Formula, Symmetry, System, Theory, Remark, Result
clean (001) surface of C54-type TiSi2, -, "reaction Mo(NtBu)2(NMe2)2 → Mo(NtBu)(NMe2)2* + NtBu* (Mo(NtBu)2(NMe2)2 = bis(tert-butylimido)bis(dimethylamido)molybdenum), slab cell with a surface area of 1.57 nm²", r2SCAN+rVV10, this method missed its lab check on barriers; a lower path may exist; includes a rearrangement of the surface; other bonds change too; the adsorbed molecule has a nearly broken bond; the slab has a lower form, energy barrier with respect to the adsorbed state 0.32 eV
gas-phase reaction Al(hfac)(CH3)2 → Al(CH3)2 + hfac, -, hfac: hexafluoroacetylacetonate, a collision-limit estimate on ωB97M(2)//PBE0-D3(BJ) with Lindemann falloff, not checked against measurements, log10 of the upper limit to the rate constant in s⁻¹ at 300 °C in 100 Pa of N2 -32.2
rutile tin dioxide, P42/mnm, "Ga_Sn, lowest-energy configuration for each charge state", HSE, the supercell may bias an open shell's anisotropy; not checked against measurements, "minimum principal component of the elastic dipole tensor, charge state +1, Fermi level at the valence band maximum (positive for expansion) -11.6 eV; intermediate principal value of the elastic dipole tensor (positive = expansive) for charge state +1, Fermi level at the VBM -3.5 eV; maximum eigenvalue of the elastic dipole tensor P_ij for q = +1 and E_F = E_VBM (positive = expansive) 8.0 eV"
aqueous cleavage of the Ga-N bond of Ga(OH)2(H2O)-NHGa(OH)2(H2O) (a cluster model of GaN) by oxalic acid, -, "1 M etchant, 3 more waters treated explicitly, bond from the metal to the incoming group forms first", ωB97M-V/C-PCM//B3LYP-D4, "this method missed its lab check; the change with temperature is unreliable; rough, as its top isn't a saddle; the metal has fewer neighbors than in many solids, so may react far more easily than its film; the metal may hold too few waters; ωB97M-V's barriers on metals are below measured ones; forms with a further bridge, which can be much lower, were left out", per-bond log10 TST rate (rate in s⁻¹) for 1 M etchant at T = 80 °C 4.2
monoclinic hafnium oxide, P21/c, "Cu_Hf, lowest-energy configuration for each charge state", HSE, the supercell may bias an open shell's anisotropy; not checked against measurements, "biaxial strain coefficient of the formation energy ((001) plane, tensile strain positive) in charge state -2, Fermi energy at the valence-band maximum -124 meV/%; linear coefficient of E_f(ε) for uniaxial stress in the [100] direction, ε > 0 in tension, charge state -2, ε_F at the VBM -71 meV/%"
doubly H-occupied O vacancy in a-InGaZnO4 (quench rate 270×10¹² K/s), -, "mean across sites, E_F at CBM, reservoirs ½O2 and ½H2", HSE06 (relaxed in HSE06), a learned potential made the glass; not checked against measurements, E_f (q = +2) 2.66 eV; E_f (q = 0) 3.62 eV
surface reaction CH2CH(C)O(ads) + O(ads) → CHCH(C)O(ads) + OH(ads) on Mo(111), -, -, harmonic transition-state theory on rev-vdW-DF2, this method missed its lab check on barriers, "log10 k_fwd (s⁻¹ per site, unit coverages) at 200 °C -2.4; log10 k_fwd (s⁻¹ per site, unit coverages) at 300 °C 0.3; log10 k_fwd (s⁻¹ per site, unit coverages) at 400 °C 2.2; log10 of the reverse reaction rate per site in s⁻¹ at unit coverages and 300 °C 2.1"
Si dangling bond (backed by three Si) near the interface of SiO2 on Si(001) under 1.5% biaxial tension, -, distance from interface 2 into the Si: 0.9 Å, HSE, one site in one model; this method failed its lab check, U_eff (q = 0) 1.07 eV
fcc Al(100) surface with one N adatom per surface cell, -, simulation cell covering 128 Å² of surface, r²SCAN, not checked against measurements, fraction of reflected electrons with conserved in-plane wavevector 0.51; fraction of electrons reflected into a different band 0.06
am-Ga2O3, -, "Ga atom (bonded to 4 O at 1.81 to 1.85 Å), no defects, quench #2", HSE06 on r2SCAN geometries, such values missed their lab check; a learned potential made the glass, quadrupole interaction constant C_Q of the ⁷¹Ga nucleus 18.4 MHz
MgNiGe, Pnma, "relaxed using the r2SCAN functional, b the shortest axis and c the longest", r2SCAN with spin–orbit coupling, -, ballistic conductance per unit area across the (001) plane 0.492 ×10¹⁵ S/m²; ballistic conductance per unit area across the (100) plane 0.405 ×10¹⁵ S/m²; ballistic conductance per unit area across the (010) plane 0.652 ×10¹⁵ S/m²; ballistic conductance per unit area across the (110) plane 0.596 ×10¹⁵ S/m²; ballistic conductance per unit area across the (101) plane 0.470 ×10¹⁵ S/m²; ballistic conductance per unit area across the (011) plane 0.634 ×10¹⁵ S/m²
zirconium nitride, Fm-3m, "substrate-free layer, 1.15 nm thick, parallel to the (100) plane, 5-layer slab at 300 K, current in the [011] direction", r²SCAN, not checked against measurements, ballistic conductance normalised to width 14.9 G₀/nm; area-normalized ballistic conductance 1.01 ×10¹⁵ S/m²; Sharvin conductance per unit area relative to the bulk value 0.892; conductivity relative to bulk at the same constant relaxation time 0.790
zinc blende gallium phosphide, -, "V_Ga, charge -1, spin 1, about C3v symmetry, nucleus: P with 4 Ga at 2.36 to 2.37 Å, 3.91 Å from the atom with the most spin, mean of 3 alike", HSE, the isotropic part lacks core polarization, ³¹P A-tensor principal component of least magnitude 4.04 MHz; ³¹P A-tensor principal component of second-largest magnitude 4.27 MHz; ³¹P principal hyperfine coupling constant (largest in magnitude) 21.6 MHz
a shorted capacitor of wurtzite Al0.67Sc0.33N (0001) between C-ended TaC(111) electrodes, -, "8 cation planes thick, ordered alloy with zigzag chains of the rarer cation, rock-salt TaC strained to fit the film, abrupt single-domain model", RPBE on r2SCAN+rVV10 geometries, the same calculation in r2SCAN+rVV10 missed its lab check; includes any change in the interface's bonding, change in the interfacial barrier E_C − E_F on ferroelectric switching (P away from minus toward the electrode) -0.37 eV
gaseous Mo(OH)2F2, -, -, PW6B95-D3(BJ)//ωB97X-D3(BJ), "the singlet is spin-contaminated, so the true gap may be twice this", E_S − E_T 32.6 kJ/mol
the gas-phase reaction IrCp(C2Me2)(CO) → IrCp(CO) + butyne, -, "C2Me2: 2-butyne, butyne: 2-butyne", a collision-limit estimate on PBE0-D3(BJ), not checked against measurements; a ground state's spin is unsure, log10 of the upper limit to the high-pressure-limit rate constant (s⁻¹) at 200 °C -7.2; log10 of the upper limit to the high-pressure-limit rate constant (s⁻¹) at 300 °C -2.5; log10 of the upper limit to the high-pressure-limit rate constant (s⁻¹) at 400 °C 0.7
vapor-phase conversion of MoOF4 and CH3 into MoOF3 and CH3F by an abstraction mechanism, -, -, ωB97M-V//ωB97X-D3(BJ), this method missed its lab check on transition metals' reaction enthalpies, reaction enthalpy ΔH_r (298 K) -49.3 kJ/mol; Gibbs free energy of reaction at 100 °C and 1 bar -64.1 kJ/mol; Gibbs free energy of reaction at 200 °C and 1 bar -67.1 kJ/mol; Gibbs free energy of reaction at 300 °C and 1 bar -69.7 kJ/mol; Gibbs free energy of reaction at 400 °C and 1 bar -72.1 kJ/mol
near-interface Si dangling bond with three O back-bonds at SiO2/Si-strained Si0.5Ge0.5(001), -, "3.6 Å into the amorphous SiO2 from interface 2, total charge 0, reaction: Si• + HCl → Si-Cl + H", r2SCAN + harmonic transition-state theory, "one path at one site in one model; an end point may not be fully relaxed; only H's modes are counted, with one too many at the saddle; no tunnelling; not checked against measurements", forward H/D kinetic isotope effect at 125 °C 2.2; forward H/D kinetic isotope effect at 400 °C 1.5; factor by which the reverse reaction is faster with hydrogen than with deuterium at 125 °C 0.7; factor by which the reverse reaction is faster with hydrogen than with deuterium at 400 °C 0.9
amorphous In-Ga-Zn oxide (In:Ga:Zn = 1:3:2), -, "O atom (neighbours Zn at 1.93 Å (which has 5 O), In at 2.10 Å (6 O), In at 2.12 Å (6 O)), defect-free, quenched sample 3, 1 eV broadening, energy scale calibrated to ZnO's measured peak", r2SCAN with a full core hole, such values missed their lab check; a learned potential made the glass, oxygen K-edge XAS onset (0.25 Mb cross-section threshold) 531.26 eV; absorption-weighted mean photon energy ⟨E⟩ at the O K edge from 528 to 548 eV 538.21 eV; position of the 1st of 4 absorption peaks at the O K edge 532.7 eV; O K-edge absorption peak energy (2nd of 4 peaks) 536.9 eV; O K-edge absorption peak energy (3rd of 4 peaks) 539.8 eV; position of the 4th of 4 absorption peaks at the O K edge 543.5 eV
gas-phase dissociation ZrCpBr3⁻ → ZrCpBr2⁻ + Br, -, -, ωB97M-V//ωB97X-D3(BJ), not checked against measurements; a ground state's spin is unsure, energy change on dissociation at 0 K 4.24 eV
Cu(111)/w-AlN(0001)/Cu(111) capacitor in short circuit, -, "8 cation planes thick, fcc Cu strained to fit the film, abrupt single-domain model, at the interface that the polarization points away from", r2SCAN+rVV10, not checked against measurements, "interlayer spacing between the last cation layer of the film and the first electrode layer 2.47 Å; out-of-plane buckling of the electrode's atomic layer adjacent to the film 0.20 Å; areal charge density σ of the nearer electrode half from Bader analysis 3.43 e/nm²; avg. Bader charge, outermost film N -2.13 e; furthest extent of the film's nitrogen beyond its last cation layer towards the electrode 0.63 Å"
Cu(111) with Zn in a quarter of its top layer, -, -, GGA-PBEsol, the added element's arrangement is assumed, work function φ 4.8 eV
Hf in place of Zr at the 180° domain wall on (010) in polar orthorhombic (Pca21) ZrO2, -, "with the tetragonal pattern reversed and the polar layers in register, which is locally Pbca, charge 0, defect at (0, 0, 0) of the non-polar parent's cell, one defect per 54 Å² of wall, wall moving with oxygen crossing the cation plane", r2SCAN on r2SCAN+rVV10 geometries, not checked against measurements, energy barrier for the domain wall to step through the defect in the easier direction 0.733 eV; activation energy for the domain wall to step through the defect (harder direction) 0.739 eV; overall DW propagation barrier across the defect site (easier direction) 0.735 eV; overall DW propagation barrier across the defect site (harder direction) 0.739 eV; pristine-wall migration barrier for the same area of wall 0.688 eV
the aqueous equilibrium [Au(H2O)2]⁺ + I⁻ ⇌ [AuI(H2O)] + H2O, -, -, r2SCAN-D4/SMD//B3LYP-D4 with no outer waters, the same calculation in ωB97M-V/SMD missed its lab check; the method's mean absolute error on like measurements is 8.8 log units, log10 of the complex formation constant at 25 °C 20.1
Li2AuGe, F-43m, r2SCAN structure, HSE, -, average carrier speed at the Fermi level 11.7 ×10⁵ m/s
Co_W–H_ad complex in free-standing monolayer 2H-WS2, -, -, rev-vdW-DF2, such values missed their lab check, double acceptor level (-/2-) above E_v 2.32 eV; double acceptor level (-/2-) below E_c -0.45 eV; ε(-1/-2) vs. vacuum -3.61 eV
non-crystalline In–Ga–Zn oxide with [In]:[Ga]:[Zn] = 1:2:1, -, "O atom (neighbours Ga at 1.85 Å (which has 4 O), Ga at 1.87 Å (4 O), In at 2.14 Å (5 O)), defect-free quenched configuration #1, spectral broadening 1 eV, measured ZnO peak used as the energy calibration standard", r2SCAN with a full core hole, such values missed their lab check; a learned potential made the glass, oxygen K-edge XAS onset (0.25 Mb cross-section threshold) 532.73 eV; absorption-weighted mean photon energy ⟨E⟩ at the O K edge from 528 to 548 eV 538.33 eV; O K-edge absorption peak energy (single peak) 535.8 eV
clean α-Al2O3(0001) surface, -, "N atom (in C3H8N; bonded to 2 C, and to Al of the surface) of the adsorbed product of the step Hf(NEtMe)4 → Hf(NEtMe)3* + NEtMe*, coverage 0.73 × 10¹⁴ cm⁻²", r2SCAN+rVV10, the product may have lower forms, bond distance R(N–C) 1.44 Å; nitrogen–aluminum bond distance to the surface 1.82 Å; height h above the top non-H atom of the adsorbate-free slab 2.4 Å
"thermal Ru ALD on Ru(0001) using (ethylbenzene)(1,3-butadiene)Ru(0) and O2", -, "doses: 10 Pa for 2 s then 100 Pa for 10 s, with 5 s purges, PhEt: ethylbenzene", a mean-field microkinetic model on rev-vdW-DF2 (worse than guessing on published processes), "this model missed its lab check; the precursor already loosens a ligand as it lands; the model has no sink for the precursor's carbon, so any that stays limits growth; no growth of Ru, with solid RuO2 favoured; that may be false, as this functional puts deposition too far uphill; the lack of growth may be false, as a ligand can't leave in the model", net growth per cycle (GPC) of Ru at 200 °C 0.00 atoms/nm²
"P21/c Hf0.5Zr0.5O2 with 6.25% of the cations replaced by Ba, charge-balanced by O vacancies at 3.12% site concentration", -, "film constrained in plane to the (111) net of the polar phase, biaxially strained by -2%, own lowest-energy orientation, alloy modeled by one Hf15Zr15Ba2O62 SQS", r2SCAN+rVV10, -, average transverse effective charge Z*_T of Ba 2.88 e; average transverse effective charge Z*_T of Hf 5.18 e; average transverse effective charge Z*_T of Zr 5.23 e; average transverse effective charge Z*_T of O -2.61 e
extra Ru atom in phosphosilicate glass with one P to eight Si, -, "charge state +1, averaged over the lowest-energy site in each cell", r²SCAN, the glass is a bond-switching model, Bader charge on the Ru atom 0.80 e; net spin moment 3 μ_B
HfNi4P2, P42/mnm, after r2SCAN structural relaxation, GGA-PBEsol, -, average carrier speed at the Fermi level 2.70 ×10⁵ m/s